| Formula | Symmetry | System | Theory | Lattice thermal conductivity along the c axis at 300 K (BTE, HSE06) [W/mK] |
|---|---|---|---|---|
| InCuSeS | Cc, No. 9 | temperature: 300 | HSE06 hybrid DFT | 6.17 |
| HgCuAgGeSe4 | I-4, No. 82 | temperature: 300 | HSE06 hybrid DFT | 0.81 |
| Zn2BaO3 | Immm, No. 71 | temperature: 300 | HSE06 hybrid DFT | 3.73 |
| SrPbO2 | P21/m | temperature: 300 | HSE06+D3 | 1.65 |